{"compound": "trigonal Fe2Co3Ga", "space_group": "#164", "system": "(10-10) slab, 10.3 Å thick", "method": "r²SCAN+rVV10", "work function φ [eV]": 4.44}
{"compound": "cubic ZrRuIrAl", "space_group": "#216", "system": "(110) slab, 4.4 Å thick", "method": "r²SCAN", "remark": "doubtful", "work function φ [eV]": 4.21}
{"compound": "rhombohedral Cu3Al4", "space_group": "#166", "system": "(11-20) slab, 5.6 Å thick", "method": "GGA-PBEsol", "work function φ [eV]": 4.31}
{"compound": "tetragonal YScGa", "space_group": "#129", "system": "(100) slab, 10.6 Å thick", "method": "r²SCAN", "work function φ [eV]": 2.97}
{"compound": "Ag9Cu", "space_group": "Pmmm", "system": "(110) surface, 6.9 Å film", "method": "r²SCAN", "remark": "doubtful", "work function φ [eV]": 4.47}
{"compound": "La2AgSi", "space_group": "P21/m", "system": "(010) surface, 6.6 Å film", "method": "GGA-PBEsol", "work function φ [eV]": 2.97}
{"compound": "orthorhombic Pd3CuGa2", "space_group": "#72", "system": "(010) slab, 13.1 Å thick", "method": "HSE", "remark": "doubtful", "work function φ [eV]": 4.69}
{"compound": "orthorhombic PtSi2", "space_group": "#58", "system": "(110) slab, 12.3 Å thick", "method": "r²SCAN+SOC", "work function φ [eV]": 4.64}
{"compound": "PdAuSb2", "space_group": "P-3m1", "system": "(10-10) surface, 3.7 Å film", "method": "GGA-PBEsol", "work function φ [eV]": 4.87}
{"compound": "orthorhombic Ni3Al", "space_group": "#59", "system": "(100) slab, 4.0 Å thick", "method": "HSE", "work function φ [eV]": 4.81}
{"compound": "monoclinic Pd8AgGa2", "space_group": "#12", "system": "(110) slab, 7.6 Å thick", "method": "HSE", "work function φ [eV]": 4.64}
{"compound": "TiV2Se6", "system": "substitutional Fe on the vanadium site (Fe_V) in a sheet, 1 out of 6", "method": "TM", "remark": "doubtful", "work function φ [eV]": 5.09}